When an ultrathin sheet of orthorhombic AuAlSe2 in Pmn21 (3 layers) is calculated with HSE06@PBE, the calculated smallest direct gap is 1.114 eV.

We ran HSE06+D3(BJ) on N substituting for O (site 2 of 8) in HfTi3O8 in Cm (12.5% N) and found that its calculated gap between filled and empty levels is 2.066 eV, its net spin moment of the cell is 1 μB and its largest spin moment on one atom is 0.574 μB.

When a (1 0 0)-oriented surface of delta-NbNi3 (6.3 Å film) is calculated with r²SCAN, the work function is 4.7 eV.

When the neutral Sn vacancy in trigonal SnPt2Te6 in P-3m1 (36-atom cell, from the pure elements) is calculated with PET-MAD-S 1.6 (machine-learned potential), the defect formation energy is 2.3 eV.